First-principles data

According to LAK, orthorhombic CuS [Cmcm] (r2SCAN structure, axes a < b < c) has a product ρλ of resistivity and mean free path (constant mean free path, along a) of 15.4 ×10⁻¹⁶ Ω m², a product ρλ of resistivity and mean free path (constant mean free path, along b) of 15.6 ×10⁻¹⁶ Ω m², a product ρλ of resistivity and mean free path (constant mean free path, along c) of 125 ×10⁻¹⁶ Ω m² and a product ρλ of resistivity and mean free path (constant mean free path, from the conductivity's mean over directions) of 21.9 ×10⁻¹⁶ Ω m². According to ωB97M-V//ωB97X-D3(BJ), the fragmentation pathway [GeOBr₂]⁺ → GeOBr + [Br]⁺ (gas phase) (remark: not checked against measurements) has a dissociation energy at 0 K of 4.36 eV.